DFT results

[r2SCAN+rVV10] OsSbS in Pbca: bulk modulus B_0 = 170 GPa
[RPBE] (001) K2MgAu9 surface in Pmm2 (remark: on the KAu side of (001), next to Au and K): RPBE energy barrier for O2 dissociation from the molecularly adsorbed state = 0.32 eV, E_TS for O2 dissociation in RPBE = -0.50 eV, dissociative chemisorption energy of O2 with fragments on neighbouring sites at the RPBE level = -1.75 eV